DFT results

cyclo[C(CH2CH3)(O)CCCHCHCH] adsorbed on Mo(321) | rev-vdW-DF2 | shortest bond from adsorbate C to surface Mo: 2.22 Å | shortest bond from adsorbate O to surface Mo: 2.07 Å | longest C-C bond length within the adsorbate: 1.57 Å | C-O bond length within the adsorbate: 1.47 Å
MeCHO adsorbed on bare β-Mo2N(001), coverage 0.69 per nm², intact | vdW-DF2 (remark: the surface is metastable, as it has a lower form) | shortest bond from adsorbate C to surface Mo: 2.29 Å